Relaxed structures from a DFT study of the etch step (*N)SiF3 + HF(g) + H2O(g) → *NH + H2O(g) + SiF4(g) (HF breaking the last Si-N back bond, with H2O as the proton's relay; once the site has reacted with 2 HF) on amorphous Si3N4 with 4.3 NH2 and 4.3 NH per nm²

They can include metastable forms, forms that only their symmetry keeps from distorting, and reference structures, such as a clean host or a free molecule. Many lattices were held, and may come from another functional. Learned potentials proposed many of the starting structures, and made any amorphous part.

A slab (4 F, 31 H, 45 N, 1 O and 31 Si atoms), relaxed in r2SCAN+rVV10 with the first 39 atoms held:
112
Lattice="10.7284 0 0 0.5929 10.8538 0 0 0 25" pbc="T T F"
H 2.188 4.547 6
H 5.754 2.33 6.18
H 10.494 4.261 6.169
H 3.997 7.335 6.398
H 6.981 8.052 6.418
H 3.483 2.948 6.589
H 6.258 10.457 6.727
H 5.228 4.859 6.786
Si 1.007 4.577 6.898
H 1.956 8.568 7.009
H 10.335 1.802 7.179
N 3.734 6.919 7.282
Si 5.192 1.868 7.478
N 3.711 2.662 7.536
N 8.811 6.255 7.483
H 2.967 10.382 7.474
N 5.474 0.144 7.553
H 8.732 0.884 7.606
H 11.187 8.916 7.608
N 0.959 6.191 7.706
Si 7.428 7.49 7.714
N 8.138 0.096 7.828
Si 4.791 5.75 7.882
Si 2.231 7.385 7.867
N 10.335 8.554 8.019
N 1.193 3.546 8.275
Si 10.277 6.88 8.401
N 3.258 10.443 8.433
Si 10.619 2.415 8.501
N 6.178 6.616 8.522
Si 6.697 0.455 8.707
N 6.376 2.136 8.839
Si 2.889 3.427 8.774
Si 9.291 9.658 8.783
Si 8.696 4.95 8.914
N 7.897 8.588 8.904
N 9.094 3.269 8.985
N 3.942 4.813 9.137
N 2.371 7.853 9.543
Si 2.252 0.791 9.627
N 0.535 1.136 9.573
Si 3.481 9.259 9.642
Si 7.468 3.049 9.825
N 9.796 5.974 9.781
N 7.267 4.747 9.856
N 3.079 2.246 9.984
N 4.987 8.652 10.01
Si 6.66 8.908 10.048
Si 6.443 6.201 10.207
N 9.669 10.413 10.317
N 7.116 10.532 10.344
Si 3.9 5.104 10.828
Si 10.488 0.286 10.893
N 3.386 10.565 10.876
Si 1.958 7.081 11.1
N 7.092 7.567 11.072
N 5.026 6.272 11.221
N 2.269 5.371 11.258
Si 10.036 5.801 11.44
N 7.686 2.576 11.466
Si 8.429 10.329 11.526
Si 3.618 2.436 11.618
Si 4.728 7.913 11.601
N 4.546 3.809 11.663
N 11.096 7.137 11.723
N 10.511 4.169 11.808
N 0.978 9.829 11.813
N 10.187 1.441 12.107
N 3.058 7.988 12.14
N 4.764 1.27 12.168
Si 9.327 2.911 12.246
Si 4.528 10.653 12.187
H 1.383 2.033 12.28
Si 1.44 4.272 12.395
N 8.946 8.884 12.446
Si 6.442 1.819 12.541
N 2.151 2.672 12.53
H 5.056 4.013 12.519
N 8.714 6.022 12.5
Si 10.637 8.614 12.501
N 5.426 9.225 12.504
Si 7.906 7.507 12.573
N 7.376 0.426 12.873
Si 2.183 9.309 12.924
H 10.273 1.015 13.024
H 8.734 5.418 13.315
H 5.636 9.078 13.487
N 3.342 10.493 13.622
H 7.938 10.77 13.745
N 6.177 2.885 13.847
N 9.064 3.248 13.929
N 0.913 8.709 13.938
N 1.509 4.944 13.967
N 7.02 7.465 14.04
H 1.717 5.922 14.094
H 6.943 3.43 14.218
H 3.926 9.958 14.282
H 9.904 3.631 14.358
F 0.704 0.842 14.464
H 8.739 2.477 14.503
H 5.423 2.712 14.495
H 6.884 6.578 14.501
H 0.988 7.986 14.64
H 1.856 4.364 14.719
H 7.021 8.228 14.701
Si 2.24 1.022 14.948
F 3.841 1.442 14.885
H 4.958 0.037 15.429
O 5.736 9.94 15.502
F 1.898 2.454 15.634
F 2.318 0.006 16.19
H 5.288 9.686 16.317

A slab (4 F, 31 H, 45 N, 1 O and 31 Si atoms), relaxed in r2SCAN+rVV10 with the first 39 atoms held:
112
Lattice="10.7284 0 0 0.5929 10.8538 0 0 0 25" pbc="T T F"
H 2.188 4.547 6
H 5.754 2.33 6.18
H 10.494 4.261 6.169
H 3.997 7.335 6.398
H 6.981 8.052 6.418
H 3.483 2.948 6.589
H 6.258 10.457 6.727
H 5.228 4.859 6.786
Si 1.007 4.577 6.898
H 1.956 8.568 7.009
H 10.335 1.802 7.179
N 3.734 6.919 7.282
Si 5.192 1.868 7.478
N 3.711 2.662 7.536
N 8.811 6.255 7.483
H 2.967 10.382 7.474
N 5.474 0.144 7.553
H 8.732 0.884 7.606
H 11.187 8.916 7.608
N 0.959 6.191 7.706
Si 7.428 7.49 7.714
N 8.138 0.096 7.828
Si 4.791 5.75 7.882
Si 2.231 7.385 7.867
N 10.335 8.554 8.019
N 1.193 3.546 8.275
Si 10.277 6.88 8.401
N 3.258 10.443 8.433
Si 10.619 2.415 8.501
N 6.178 6.616 8.522
Si 6.697 0.455 8.707
N 6.376 2.136 8.839
Si 2.889 3.427 8.774
Si 9.291 9.658 8.783
Si 8.696 4.95 8.914
N 7.897 8.588 8.904
N 9.094 3.269 8.985
N 3.942 4.813 9.137
N 2.371 7.853 9.543
Si 2.253 0.791 9.627
N 0.536 1.136 9.572
Si 3.481 9.259 9.642
Si 7.469 3.049 9.825
N 9.796 5.975 9.782
N 7.267 4.747 9.856
N 3.078 2.246 9.984
N 4.987 8.652 10.011
Si 6.66 8.908 10.048
Si 6.443 6.2 10.207
N 9.669 10.413 10.317
N 7.116 10.531 10.344
Si 3.9 5.103 10.828
Si 10.489 0.286 10.893
N 3.386 10.565 10.877
Si 1.959 7.08 11.101
N 7.092 7.566 11.071
N 5.026 6.272 11.221
N 2.269 5.371 11.259
Si 10.036 5.8 11.44
N 7.687 2.575 11.466
Si 8.429 10.33 11.525
Si 3.619 2.436 11.618
Si 4.729 7.912 11.602
N 4.547 3.808 11.662
N 11.096 7.136 11.723
N 10.512 4.169 11.807
N 0.978 9.829 11.812
N 10.188 1.441 12.107
N 3.058 7.988 12.14
N 4.764 1.27 12.169
Si 9.327 2.91 12.246
Si 4.529 10.653 12.187
H 1.384 2.032 12.284
Si 1.439 4.272 12.396
N 8.946 8.884 12.445
Si 6.442 1.819 12.541
N 2.153 2.673 12.531
H 5.056 4.013 12.519
N 8.714 6.022 12.5
Si 10.637 8.614 12.5
N 5.427 9.225 12.505
Si 7.907 7.507 12.572
N 7.377 0.427 12.874
Si 2.183 9.308 12.923
H 10.273 1.014 13.023
H 8.733 5.417 13.315
H 5.637 9.079 13.487
N 3.343 10.491 13.622
H 7.928 10.765 13.743
N 6.177 2.887 13.846
N 9.064 3.247 13.929
N 0.913 8.709 13.937
N 1.504 4.941 13.969
N 7.02 7.466 14.039
H 1.698 5.922 14.099
H 6.944 3.431 14.216
H 3.925 9.955 14.282
H 9.905 3.627 14.359
F 0.706 0.844 14.462
H 8.736 2.477 14.502
H 5.427 2.71 14.497
H 6.892 6.58 14.503
H 0.988 7.988 14.641
H 1.859 4.364 14.72
H 7.024 8.231 14.698
Si 2.241 1.02 14.949
F 3.845 1.435 14.889
H 4.947 0.042 15.429
O 5.756 9.951 15.494
F 1.903 2.451 15.636
F 2.314 0.002 16.19
H 5.354 9.683 16.328

A slab (4 F, 31 H, 45 N, 1 O and 31 Si atoms), relaxed in r2SCAN+rVV10 with the first 39 atoms held:
112
Lattice="10.7284 0 0 0.5929 10.8538 0 0 0 25" pbc="T T F"
H 2.188 4.547 6
H 5.754 2.33 6.18
H 10.494 4.261 6.169
H 3.997 7.335 6.398
H 6.981 8.052 6.418
H 3.483 2.948 6.589
H 6.258 10.457 6.727
H 5.228 4.859 6.786
Si 1.007 4.577 6.898
H 1.956 8.568 7.009
H 10.335 1.802 7.179
N 3.734 6.919 7.282
Si 5.192 1.868 7.478
N 3.711 2.662 7.536
N 8.811 6.255 7.483
H 2.967 10.382 7.474
N 5.474 0.144 7.553
H 8.732 0.884 7.606
H 11.187 8.916 7.608
N 0.959 6.191 7.706
Si 7.428 7.49 7.714
N 8.138 0.096 7.828
Si 4.791 5.75 7.882
Si 2.231 7.385 7.867
N 10.335 8.554 8.019
N 1.193 3.546 8.275
Si 10.277 6.88 8.401
N 3.258 10.443 8.433
Si 10.619 2.415 8.501
N 6.178 6.616 8.522
Si 6.697 0.455 8.707
N 6.376 2.136 8.839
Si 2.889 3.427 8.774
Si 9.291 9.658 8.783
Si 8.696 4.95 8.914
N 7.897 8.588 8.904
N 9.094 3.269 8.985
N 3.942 4.813 9.137
N 2.371 7.853 9.543
Si 2.262 0.79 9.64
N 0.544 1.158 9.592
Si 3.485 9.261 9.644
Si 7.465 3.048 9.827
N 9.794 5.976 9.782
N 7.273 4.749 9.868
N 3.097 2.249 9.986
N 4.99 8.644 10.015
Si 6.658 8.907 10.051
Si 6.443 6.204 10.208
N 7.119 10.53 10.342
N 9.675 10.454 10.306
Si 3.92 5.094 10.822
Si 10.507 0.298 10.907
N 3.396 10.555 10.868
Si 1.97 7.07 11.106
N 7.101 7.562 11.068
N 5.028 6.274 11.23
N 2.295 5.351 11.292
Si 10.018 5.804 11.441
N 7.678 2.563 11.473
Si 8.443 10.331 11.506
Si 3.661 2.441 11.611
N 4.653 3.789 11.596
Si 4.715 7.918 11.61
N 11.104 7.112 11.732
N 10.475 4.16 11.8
N 0.976 9.802 11.77
N 3.05 7.977 12.139
N 4.757 1.251 12.188
N 10.219 1.429 12.171
Si 4.482 10.638 12.244
Si 9.318 2.886 12.254
Si 1.398 4.265 12.377
N 8.961 8.881 12.409
Si 6.433 1.771 12.53
H 5.072 4.086 12.468
N 8.736 6.054 12.545
Si 10.65 8.609 12.477
N 5.442 9.215 12.52
N 2.272 2.798 12.562
Si 7.901 7.528 12.57
H 1.659 2.022 12.806
N 7.418 0.422 12.874
Si 2.195 9.338 12.907
H 10.159 0.936 13.057
H 8.603 5.336 13.249
H 5.503 9.067 13.522
N 3.262 10.544 13.5
H 7.859 10.705 13.696
N 8.996 3.265 13.924
N 0.907 8.742 13.93
N 6.148 2.636 14.013
N 1.243 4.873 14.006
H 0.71 5.733 14.089
N 7.019 7.497 14.06
H 5.196 2.918 14.204
H 6.814 3.342 14.303
H 9.845 3.616 14.364
H 3.61 10.432 14.447
H 8.641 2.5 14.488
H 2.128 5.006 14.485
H 1.026 7.987 14.593
H 6.999 8.339 14.622
H 7.224 6.71 14.66
H 5.742 0.918 15.023
F 0.83 1.789 15.103
O 5.479 0.008 15.279
F 3.225 2.82 15.439
Si 2.017 2.058 16.074
H 5.253 0.069 16.212
F 2.559 0.692 16.622
F 1.492 2.9 17.284

A slab (4 F, 31 H, 45 N, 1 O and 31 Si atoms), relaxed in r2SCAN+rVV10 with the first 39 atoms held:
112
Lattice="10.7284 0 0 0.5929 10.8538 0 0 0 25" pbc="T T F"
H 2.188 4.547 6
H 5.754 2.33 6.18
H 10.494 4.261 6.169
H 3.997 7.335 6.398
H 6.981 8.052 6.418
H 3.483 2.948 6.589
H 6.258 10.457 6.727
H 5.228 4.859 6.786
Si 1.007 4.577 6.898
H 1.956 8.568 7.009
H 10.335 1.802 7.179
N 3.734 6.919 7.282
Si 5.192 1.868 7.478
N 3.711 2.662 7.536
N 8.811 6.255 7.483
H 2.967 10.382 7.474
N 5.474 0.144 7.553
H 8.732 0.884 7.606
H 11.187 8.916 7.608
N 0.959 6.191 7.706
Si 7.428 7.49 7.714
N 8.138 0.096 7.828
Si 4.791 5.75 7.882
Si 2.231 7.385 7.867
N 10.335 8.554 8.019
N 1.193 3.546 8.275
Si 10.277 6.88 8.401
N 3.258 10.443 8.433
Si 10.619 2.415 8.501
N 6.178 6.616 8.522
Si 6.697 0.455 8.707
N 6.376 2.136 8.839
Si 2.889 3.427 8.774
Si 9.291 9.658 8.783
Si 8.696 4.95 8.914
N 7.897 8.588 8.904
N 9.094 3.269 8.985
N 3.942 4.813 9.137
N 2.371 7.853 9.543
Si 2.258 0.787 9.638
N 0.538 1.15 9.584
Si 3.487 9.259 9.636
Si 7.469 3.045 9.832
N 9.795 5.98 9.781
N 7.271 4.746 9.864
N 3.09 2.241 9.986
N 4.988 8.642 10.005
Si 6.656 8.909 10.042
Si 6.439 6.198 10.206
N 7.102 10.532 10.341
N 9.652 10.455 10.311
Si 3.916 5.09 10.826
Si 10.49 0.293 10.89
N 3.398 10.546 10.867
Si 1.971 7.066 11.103
N 7.076 7.569 11.069
N 5.024 6.27 11.225
N 2.288 5.359 11.275
Si 10.028 5.79 11.436
N 7.697 2.559 11.475
Si 8.417 10.335 11.515
Si 3.64 2.443 11.621
N 4.613 3.791 11.616
Si 4.748 7.916 11.601
N 11.109 7.106 11.747
N 0.97 9.779 11.717
N 10.497 4.154 11.786
N 4.748 1.264 12.221
N 10.233 1.417 12.165
N 3.066 7.968 12.158
Si 4.492 10.65 12.234
Si 9.337 2.887 12.259
Si 1.414 4.275 12.386
N 8.942 8.875 12.41
H 5.073 4.01 12.498
N 8.722 6.028 12.505
Si 10.63 8.611 12.457
N 5.427 9.229 12.52
Si 6.438 1.808 12.555
H 1.499 2.037 12.562
N 2.223 2.762 12.55
Si 7.894 7.503 12.567
N 7.391 0.424 12.882
Si 2.187 9.341 12.851
H 10.168 0.933 13.056
H 8.669 5.365 13.272
H 5.534 9.105 13.523
N 3.254 10.522 13.51
H 7.883 10.727 13.725
N 6.165 2.873 13.865
N 9.067 3.263 13.932
N 0.898 8.795 13.903
N 1.307 4.895 13.996
N 6.996 7.405 14.021
H 1.035 5.861 14.122
H 6.925 3.417 14.248
H 9.922 3.632 14.349
H 3.555 7.469 14.343
H 8.713 2.517 14.522
H 5.451 2.635 14.54
H 7.057 6.537 14.534
H 2.063 4.654 14.624
H 0.946 8.103 14.639
H 6.874 8.177 14.661
Si 2.394 0.435 14.966
F 1.063 1.286 15.015
O 3.74 7.638 15.286
F 3.574 1.403 15.363
H 4.857 8.672 15.485
H 2.992 8.158 15.61
F 5.521 9.384 15.557
F 2.806 10.25 16.155

A slab (4 F, 31 H, 45 N, 1 O and 31 Si atoms), relaxed in r2SCAN+rVV10 with the first 39 atoms held:
112
Lattice="10.7284 0 0 0.5929 10.8538 0 0 0 25" pbc="T T F"
H 2.188 4.547 6
H 5.754 2.33 6.18
H 10.494 4.261 6.169
H 3.997 7.335 6.398
H 6.981 8.052 6.418
H 3.483 2.948 6.589
H 6.258 10.457 6.727
H 5.228 4.859 6.786
Si 1.007 4.577 6.898
H 1.956 8.568 7.009
H 10.335 1.802 7.179
N 3.734 6.919 7.282
Si 5.192 1.868 7.478
N 3.711 2.662 7.536
N 8.811 6.255 7.483
H 2.967 10.382 7.474
N 5.474 0.144 7.553
H 8.732 0.884 7.606
H 11.187 8.916 7.608
N 0.959 6.191 7.706
Si 7.428 7.49 7.714
N 8.138 0.096 7.828
Si 4.791 5.75 7.882
Si 2.231 7.385 7.867
N 10.335 8.554 8.019
N 1.193 3.546 8.275
Si 10.277 6.88 8.401
N 3.258 10.443 8.433
Si 10.619 2.415 8.501
N 6.178 6.616 8.522
Si 6.697 0.455 8.707
N 6.376 2.136 8.839
Si 2.889 3.427 8.774
Si 9.291 9.658 8.783
Si 8.696 4.95 8.914
N 7.897 8.588 8.904
N 9.094 3.269 8.985
N 3.942 4.813 9.137
N 2.371 7.853 9.543
Si 2.261 0.788 9.636
N 0.54 1.149 9.587
Si 3.487 9.259 9.637
Si 7.47 3.045 9.831
N 9.793 5.982 9.784
N 7.271 4.746 9.864
N 3.093 2.242 9.983
N 4.989 8.636 9.999
Si 6.656 8.91 10.046
Si 6.439 6.197 10.205
N 9.657 10.448 10.314
N 7.107 10.533 10.341
Si 3.912 5.093 10.828
Si 10.495 0.288 10.895
N 3.405 10.551 10.865
Si 1.965 7.071 11.099
N 7.089 7.564 11.068
N 5.028 6.27 11.229
N 2.282 5.362 11.267
Si 10.028 5.793 11.439
N 7.697 2.562 11.474
Si 8.421 10.342 11.519
Si 3.634 2.44 11.621
N 4.596 3.795 11.629
Si 4.726 7.914 11.594
N 0.977 9.787 11.741
N 10.494 4.156 11.786
N 11.106 7.11 11.751
N 3.06 7.977 12.134
N 4.748 1.267 12.219
N 10.229 1.419 12.163
Si 4.498 10.651 12.231
Si 9.334 2.888 12.257
Si 1.415 4.272 12.378
N 8.95 8.881 12.423
H 1.461 2.033 12.484
N 2.2 2.744 12.534
H 5.064 4.004 12.51
N 8.723 6.031 12.518
Si 10.641 8.613 12.476
N 5.433 9.226 12.494
Si 6.437 1.81 12.555
Si 7.908 7.51 12.555
N 7.39 0.428 12.883
Si 2.199 9.324 12.87
H 10.171 0.938 13.056
H 8.666 5.359 13.277
H 5.637 9.108 13.479
N 3.275 10.509 13.52
H 7.83 10.734 13.722
N 6.161 2.887 13.858
N 9.069 3.266 13.932
N 0.913 8.782 13.92
N 1.333 4.893 13.991
H 1.171 5.884 14.106
N 7.025 7.493 14.067
H 6.941 3.404 14.241
H 9.923 3.642 14.343
H 8.726 2.515 14.522
H 5.49 2.599 14.558
H 2.069 4.582 14.613
H 7.183 6.633 14.583
H 0.995 8.094 14.656
H 7.289 8.265 14.674
Si 2.374 0.485 14.931
F 0.965 1.196 14.996
H 5.133 7.77 15.16
F 3.465 1.571 15.27
F 6.348 10.274 15.318
H 5.78 9.56 15.666
O 4.94 8.324 15.937
H 4.012 8.591 15.898
F 2.955 10.34 16.173

A slab (4 F, 31 H, 45 N, 1 O and 31 Si atoms), relaxed in r2SCAN+rVV10 with the first 39 atoms held:
112
Lattice="10.7284 0 0 0.5929 10.8538 0 0 0 25" pbc="T T F"
H 2.188 4.547 6
H 5.754 2.33 6.18
H 10.494 4.261 6.169
H 3.997 7.335 6.398
H 6.981 8.052 6.418
H 3.483 2.948 6.589
H 6.258 10.457 6.727
H 5.228 4.859 6.786
Si 1.007 4.577 6.898
H 1.956 8.568 7.009
H 10.335 1.802 7.179
N 3.734 6.919 7.282
Si 5.192 1.868 7.478
N 3.711 2.662 7.536
N 8.811 6.255 7.483
H 2.967 10.382 7.474
N 5.474 0.144 7.553
H 8.732 0.884 7.606
H 11.187 8.916 7.608
N 0.959 6.191 7.706
Si 7.428 7.49 7.714
N 8.138 0.096 7.828
Si 4.791 5.75 7.882
Si 2.231 7.385 7.867
N 10.335 8.554 8.019
N 1.193 3.546 8.275
Si 10.277 6.88 8.401
N 3.258 10.443 8.433
Si 10.619 2.415 8.501
N 6.178 6.616 8.522
Si 6.697 0.455 8.707
N 6.376 2.136 8.839
Si 2.889 3.427 8.774
Si 9.291 9.658 8.783
Si 8.696 4.95 8.914
N 7.897 8.588 8.904
N 9.094 3.269 8.985
N 3.942 4.813 9.137
N 2.371 7.853 9.543
Si 2.261 0.788 9.636
N 0.54 1.149 9.587
Si 3.487 9.259 9.637
Si 7.47 3.045 9.831
N 9.794 5.981 9.783
N 7.271 4.746 9.864
N 3.093 2.242 9.983
N 4.989 8.636 9.999
Si 6.656 8.91 10.045
Si 6.439 6.197 10.205
N 9.658 10.447 10.314
N 7.107 10.533 10.341
Si 3.912 5.094 10.828
Si 10.495 0.288 10.895
N 3.405 10.551 10.865
Si 1.965 7.071 11.1
N 7.089 7.564 11.068
N 5.029 6.27 11.229
N 2.282 5.363 11.267
Si 10.028 5.793 11.439
N 7.696 2.563 11.474
Si 8.421 10.341 11.52
Si 3.634 2.44 11.621
N 4.596 3.795 11.629
Si 4.727 7.915 11.595
N 0.977 9.788 11.743
N 10.494 4.157 11.788
N 11.106 7.11 11.751
N 3.061 7.977 12.134
N 4.748 1.267 12.219
N 10.229 1.419 12.163
Si 4.499 10.651 12.231
Si 9.334 2.889 12.257
Si 1.415 4.272 12.378
N 8.95 8.881 12.425
H 1.46 2.034 12.482
N 2.2 2.743 12.534
H 5.064 4.004 12.51
N 8.722 6.031 12.516
Si 10.641 8.614 12.478
N 5.433 9.226 12.494
Si 6.438 1.809 12.555
Si 7.908 7.51 12.555
N 7.391 0.428 12.883
Si 2.199 9.325 12.871
H 10.172 0.939 13.057
H 8.666 5.359 13.275
H 5.64 9.106 13.478
N 3.275 10.511 13.522
H 7.836 10.735 13.723
N 6.161 2.886 13.858
N 9.068 3.266 13.932
N 0.913 8.783 13.921
N 1.333 4.894 13.991
H 1.155 5.885 14.099
N 7.024 7.49 14.066
H 6.939 3.405 14.242
H 9.924 3.639 14.344
H 8.724 2.516 14.522
H 5.488 2.6 14.557
H 2.088 4.608 14.602
H 7.166 6.623 14.574
H 0.997 8.093 14.656
H 7.294 8.253 14.681
Si 2.374 0.49 14.93
F 0.963 1.198 14.997
H 5.101 7.776 15.161
F 3.463 1.577 15.267
F 6.371 10.266 15.324
H 5.797 9.554 15.667
O 4.936 8.333 15.941
H 4.016 8.629 15.916
F 2.958 10.347 16.175

A slab (4 F, 31 H, 45 N, 1 O and 31 Si atoms), relaxed in r2SCAN+rVV10 with the first 39 atoms held:
112
Lattice="10.7284 0 0 0.5929 10.8538 0 0 0 25" pbc="T T F"
H 2.188 4.547 6
H 5.754 2.33 6.18
H 10.494 4.261 6.169
H 3.997 7.335 6.398
H 6.981 8.052 6.418
H 3.483 2.948 6.589
H 6.258 10.457 6.727
H 5.228 4.859 6.786
Si 1.007 4.577 6.898
H 1.956 8.568 7.009
H 10.335 1.802 7.179
N 3.734 6.919 7.282
Si 5.192 1.868 7.478
N 3.711 2.662 7.536
N 8.811 6.255 7.483
H 2.967 10.382 7.474
N 5.474 0.144 7.553
H 8.732 0.884 7.606
H 11.187 8.916 7.608
N 0.959 6.191 7.706
Si 7.428 7.49 7.714
N 8.138 0.096 7.828
Si 4.791 5.75 7.882
Si 2.231 7.385 7.867
N 10.335 8.554 8.019
N 1.193 3.546 8.275
Si 10.277 6.88 8.401
N 3.258 10.443 8.433
Si 10.619 2.415 8.501
N 6.178 6.616 8.522
Si 6.697 0.455 8.707
N 6.376 2.136 8.839
Si 2.889 3.427 8.774
Si 9.291 9.658 8.783
Si 8.696 4.95 8.914
N 7.897 8.588 8.904
N 9.094 3.269 8.985
N 3.942 4.813 9.137
N 2.371 7.853 9.543
Si 2.265 0.789 9.638
N 0.543 1.154 9.59
Si 3.487 9.257 9.633
Si 7.469 3.045 9.833
N 9.793 5.981 9.783
N 7.273 4.747 9.868
N 3.097 2.244 9.988
N 4.987 8.627 9.977
Si 6.653 8.912 10.048
Si 6.442 6.199 10.205
N 7.109 10.534 10.341
N 9.661 10.453 10.311
Si 3.915 5.091 10.826
Si 10.496 0.297 10.898
N 3.412 10.55 10.864
Si 1.97 7.065 11.093
N 7.088 7.566 11.075
N 5.03 6.27 11.224
N 2.287 5.357 11.27
Si 10.034 5.796 11.439
N 7.693 2.561 11.477
Si 8.426 10.338 11.514
Si 3.638 2.441 11.626
N 4.609 3.794 11.631
Si 4.719 7.915 11.579
N 11.112 7.113 11.735
N 0.98 9.798 11.741
N 10.497 4.156 11.786
N 3.059 7.978 12.12
N 4.748 1.264 12.231
N 10.227 1.425 12.171
Si 4.503 10.643 12.229
Si 9.331 2.896 12.26
Si 1.414 4.273 12.383
N 8.967 8.886 12.422
H 1.486 2.033 12.54
H 5.026 4.051 12.521
N 8.753 6.057 12.535
Si 10.652 8.612 12.466
N 5.423 9.223 12.474
Si 6.436 1.812 12.562
N 2.216 2.753 12.552
Si 7.917 7.524 12.559
N 7.384 0.421 12.876
Si 2.201 9.319 12.858
H 10.147 0.936 13.058
H 8.634 5.363 13.267
H 5.8 9.038 13.405
N 3.272 10.506 13.515
H 7.902 10.733 13.727
N 6.19 2.823 13.909
N 9.048 3.298 13.919
N 0.923 8.764 13.914
N 1.316 4.893 13.997
N 7.022 7.622 14.043
H 1.056 5.868 14.089
H 6.827 3.554 14.186
H 6.34 6.888 14.227
H 5.337 2.783 14.445
H 9.901 3.641 14.359
H 8.602 2.614 14.518
H 2.154 4.727 14.543
F 4.63 5.846 14.639
H 1.054 8.018 14.585
H 7.62 7.719 14.856
Si 2.445 0.405 14.972
H 4.021 6.472 15.039
F 1.071 1.154 15.155
F 3.594 1.423 15.334
O 2.997 7.367 15.865
H 3.101 8.332 15.9
F 3.06 10.189 16.169
H 2.952 7.082 16.783

A slab (29 H, 45 N and 30 Si atoms), relaxed in r2SCAN+rVV10 with the first 39 atoms held:
104
Lattice="10.7284 0 0 0.5929 10.8538 0 0 0 25" pbc="T T F"
H 2.188 4.547 6
H 5.754 2.33 6.18
H 10.494 4.261 6.169
H 3.997 7.335 6.398
H 6.981 8.052 6.418
H 3.483 2.948 6.589
H 6.258 10.457 6.727
H 5.228 4.859 6.786
Si 1.007 4.577 6.898
H 1.956 8.568 7.009
H 10.335 1.802 7.179
N 3.734 6.919 7.282
Si 5.192 1.868 7.478
N 3.711 2.662 7.536
N 8.811 6.255 7.483
H 2.967 10.382 7.474
N 5.474 0.144 7.553
H 8.732 0.884 7.606
H 11.187 8.916 7.608
N 0.959 6.191 7.706
Si 7.428 7.49 7.714
N 8.138 0.096 7.828
Si 4.791 5.75 7.882
Si 2.231 7.385 7.867
N 10.335 8.554 8.019
N 1.193 3.546 8.275
Si 10.277 6.88 8.401
N 3.258 10.443 8.433
Si 10.619 2.415 8.501
N 6.178 6.616 8.522
Si 6.697 0.455 8.707
N 6.376 2.136 8.839
Si 2.889 3.427 8.774
Si 9.291 9.658 8.783
Si 8.696 4.95 8.914
N 7.897 8.588 8.904
N 9.094 3.269 8.985
N 3.942 4.813 9.137
N 2.371 7.853 9.543
Si 2.267 0.788 9.639
N 0.542 1.151 9.595
Si 3.489 9.264 9.636
Si 7.47 3.044 9.828
N 9.795 5.976 9.78
N 7.273 4.745 9.871
N 3.091 2.248 9.99
N 4.987 8.622 9.979
Si 6.654 8.908 10.053
Si 6.442 6.199 10.205
N 9.673 10.435 10.32
N 7.115 10.532 10.342
Si 3.918 5.094 10.827
Si 10.512 0.279 10.908
N 3.422 10.557 10.855
Si 1.967 7.077 11.1
N 7.11 7.554 11.062
N 5.032 6.274 11.238
N 2.29 5.362 11.279
Si 10.033 5.795 11.433
N 7.696 2.553 11.471
Si 8.43 10.331 11.516
Si 3.643 2.438 11.623
N 4.613 3.79 11.616
Si 4.699 7.924 11.581
N 11.106 7.114 11.731
N 10.494 4.151 11.776
N 0.984 9.795 11.789
N 3.049 7.979 12.14
N 4.745 1.262 12.239
N 10.233 1.419 12.173
Si 9.335 2.887 12.247
Si 4.481 10.637 12.261
Si 1.41 4.272 12.374
N 8.957 8.882 12.441
Si 6.434 1.8 12.544
H 5.084 4.01 12.49
N 8.757 6.05 12.536
Si 10.648 8.606 12.483
N 5.437 9.218 12.462
H 1.506 2.036 12.575
N 2.227 2.764 12.561
Si 7.914 7.515 12.553
N 7.399 0.425 12.884
Si 2.2 9.312 12.942
H 10.088 0.909 13.04
H 8.631 5.358 13.266
H 5.707 9.032 13.427
N 3.326 10.44 13.563
H 7.849 10.698 13.7
N 6.184 2.879 13.855
N 9.062 3.272 13.922
N 0.891 8.737 13.944
N 1.263 4.894 13.99
N 7.001 7.567 14.037
H 2.36 0.374 14.077
H 0.941 5.852 14.062
H 6.948 3.429 14.224
H 6.379 6.78 14.192
H 9.909 3.665 14.331
H 8.715 2.527 14.515
H 5.456 2.682 14.524
H 2.087 4.778 14.566
H 0.991 8.023 14.652
H 7.582 7.676 14.86
